{"compound": "monoclinic YBiO4", "space_group": "C2/c, no. 15", "system": "on the lattice of LaBiO4", "method": "DD-r²SCANH", "theoretical VBM–CBM gap [eV]": 2.41}
{"compound": "tetragonal ZrVSi", "space_group": "P4/nmm, no. 129", "method": "PBEsol", "ρ × λ parallel to the c axis [10⁻¹⁶ Ω m²]": 24.77}
{"compound": "monoclinic ordered CaHf0.5Zr0.5Sb0.5P1.5", "space_group": "Pm, no. 6", "system": "+0.5% biaxial strain in the (001) plane", "method": "r²SCAN", "lattice parameter along the a axis [Å]": 6.864, "unit-cell parameter b [Å]": 3.936, "lattice parameter c [Å]": 7.162, "mass density [g/cc]": 5.110, "mean nearest-neighbour (NN) spacing [Å]": 2.738, "distance from hafnium to the closest atom in its first coordination shell [Å]": 2.623}
{"compound": "zinc-blende BeS", "space_group": "F-43m", "system": "+2% uniaxial strain along [001]", "method": "PBEsol", "remark": "without LO-TO splitting", "highest phonon wavenumber at q = 0 (without LO–TO splitting) [cm⁻¹]": 571}